DFT results

| crystal | space group | method | electronic density of states near the Fermi level (within about 0.2 eV) [states/eV per atom] | spin polarisation in the vicinity of the Fermi level [%] | largest local spin magnetic moment μ$_{spin}$ [μ_B] |
|---|---|---|---|---|---|
| orthorhombic VNbO$_{4}$ (vanadium niobium oxide) | Cmmm, orthorhombic | PBEsol | 0.564 | 82.53 | 1.483 |